When a Ga vacancy near the interface of Al2SiO5 on GaN(0001) (1.5 Å into the GaN from interface 2, the N face, (000-1), of GaN against Al2SiO5, at a site bonded to 4 N) is calculated with TASK (remark: one site in one model; not converged with the cell's size; the same calculation in HSE06 missed its lab check), the -2/-3 CTL relative to the GaN VBM is 2.48 eV.
When the reaction Si-H* + B(OiPr)3 → Si-B(OiPr)2* + iPrOH (ligand exchange on a hydrogen-ended surface) on H-terminated Si(100)-(2×1) with one H per dimer atom (1.18 nm² surface cell) is calculated with transition-state theory on r2SCAN+rVV10 (remark: not checked against measurements), the log10 surface reaction rate constant (s⁻¹, from the adsorbed state, 100 °C) is -15.4, the log10 surface reaction rate constant (s⁻¹, from the adsorbed state, 200 °C) is -9.4, the log10 surface reaction rate constant (s⁻¹, from the adsorbed state, 300 °C) is -5.5 and the log10 surface reaction rate constant (s⁻¹, from the adsorbed state, 400 °C) is -2.8.
When Ca on Hf's site next to N on O's site in monoclinic HfO2 (space group P21/c) (in its lowest form at each charge) is calculated with r²SCAN (remark: not checked against measurements), the relaxation volume for q = +1, E_F at the VBM is 10.7 Å³ and the relaxation volume at charge +1, Fermi level at the bottom of the conduction band is 11.6 Å³.
When SiHCl3 on Co/Si-terminated CoSi(100) with 0.6 iPr-dad nm⁻² preadsorbed (1.56 nm² cell, iPr-dad: 1,4-diisopropyl-1,4-diazabutadiene) is calculated with RPBE//rev-vdW-DF2 (remark: the same calculation in rev-vdW-DF2 missed its lab check on clean surfaces), the energy of adsorption (negative = exothermic) is -0.58 eV.
We ran PBEsol on the band of the antisymmetric C-H stretch of CH3 bonded to O (2 modes per cell) at the reacting site after the step O-HfCl3* + MeOH → O-HfCl2(OMe)* + HCl (earlier: HfCl4 binds at O-H and loses Cl as HCl) on α-cristobalite SiO2(101) with 4.9 single silanols per nm² (1.6 nm² cell) (remark: not checked against measurements; the product may have lower forms) and found that its infrared intensity I_⊥ (per cell, field perpendicular to the surface plane) is 5.3 km/mol.
When a Ga atom (bonded to 4 O; 3.41 Å from the defect) at an O vacancy holding one H (charge +1; as H on metal; the missing O was bonded to 3 In and 1 Ga; nearest metals Ga at 1.8 Å, In at 2.2 Å, In at 2.3 Å, In at 2.8 Å and Ga at 3.4 Å) in amorphous oxide of In and Ga in the atomic ratio 3:1 is calculated with r²SCAN (remark: not checked against measurements; a learned potential made the glass; without the cell's charged background, about 0.2 eV higher per unit of positive charge; with the core hole its sign may differ), the initial-state Ga 1s core-level binding energy shift relative to the Ga average in the defect-free film is 0.09 eV and the initial-state Ga 1s core-level binding energy shift relative to the same atom in the defect-free structure is 0.22 eV.
We ran r2SCAN+rVV10 on a short-circuited Ru(0001)/Hf0.5Zr0.5O2(111)/Ru(0001) capacitor with a polar Pca2_1 film (6 cation planes thick, ordered alloy, hcp Ru strained to fit the film, abrupt single-domain model, polarization counted from cubic fluorite, with Mg in place of all the outermost cations and 1 O removed for each outermost cation at its top interface, polarized toward the top interface) (remark: not checked against measurements) and found that its mid-film out-of-plane polarization as a fraction of the bulk value is 108 %.
When Ga on Si's site next to interstitial C in 4H-SiC (space group P63mc) (4H polytype, charge 0, spin 1/2, on the quasi-cubic site of Si, about Cs symmetry, nucleus: Si with 4 C at 1.86 to 1.90 Å, 3.27 Å from the atom with the most spin, mean of 2 alike) is calculated with HSE06, the Voronoi spin population of the atom is 0.006 electrons, the l = 0 projected spin population in the atom's PAW sphere is 0.001 electrons and the d-projected spin magnetization within the atom's PAW sphere is 0.001 electrons.
When the Mg–Si complex (Mg_Hf–Si_Hf) in HfZrO4 (space group Pc, #7) (ordered phase of the alloy, minimum-energy defect configuration at each q) is calculated with DD-r2SCAN (remark: not checked against measurements), the relaxation volume for q = -2, E_F at the VBM is 7.2 Å³, the relaxation volume at charge -2, Fermi level at the bottom of the conduction band is 2.8 Å³, the linear strain dependence of the formation energy under in-plane biaxial tension on (001), defect charge -2, Fermi level pinned at the valence band edge is -151 meV/% and the formation energy change per unit tensile strain under [100] uniaxial stress, q = -2, E_F at the valence band maximum is -27 meV/%.
We ran PBEsol ΔSCF on r2SCAN+rVV10 geometries on a Sn atom (in C4H13N2OSn; bonded to 2 N and O, and to 3 O of the surface) of the adsorbed product of the step O-Sn(NMe2)3* + H2O → O-Sn(NMe2)2(OH)* + HNMe2 (earlier: Sn(NMe2)4 binds at O-H and loses NMe2 as HNMe2) on OH-terminated β-Ga2O3(010) with 5.8 terminal and 5.8 bridging hydroxyls per nm² (areal coverage of 0.73 per square nanometer) (remark: its lab check passed, but had no case like this; its calibration, in a metal, may not carry over; the product may have lower forms) and found that its Sn 3d5/2 BE (vs. E_vac of the adsorbate-free surface, one-point calibration to experiment) is 491.40 eV.
We ran PBEsol ΔSCF on HSE06 geometries on an O atom (bonded to 1 H at 1.00 Å and 2 Al at 1.76 to 1.80 Å; bonded to the added H; 1.2 Å into the amorphous Al2O3 from the interface) at an O vacancy with added H (charge +3; 1.6 Å into the amorphous Al2O3 from the interface) in a stack of amorphous Al2O3 on β-Ga2O3(-201) (remark: atoms' shifts narrowly missed their lab check; one small model of the interface; the glass has partly ordered; includes a wider rearrangement of the stack; atoms move off their sites; the passivant doesn't stay bonded at the defect) and found that its O 1s binding energy shift with respect to the same atom without the defect is 2.39 eV, its initial-state O 1s binding energy shift relative to the same atom in the defect-free structure is 1.80 eV and its final-state (screening) contribution to the O 1s binding energy shift relative to the same atom in the defect-free structure is 0.59 eV.
We ran PBEsol on a perovskite BaTiO3 supercell of 8 formula units with 1 Ti replaced by Ca and 1 O removed (stress-free P1 cell, most stable ordering found, pseudocubic frame with a ≤ b ≤ c, single-domain state at 0 K, strain held fixed) (remark: the same calculation in r2SCAN+rVV10 missed its lab check; a very soft mode makes the permittivity uncertain along one axis; functionals give different space groups; the cell is polar, so this may be a frozen ferroelectric's response) and found that its static dielectric constant ε_s (largest principal component) is 216.